r²SCAN gives HfCo₂PH [Cmcm, No. 63] a volume of 10.6 Å³/atom.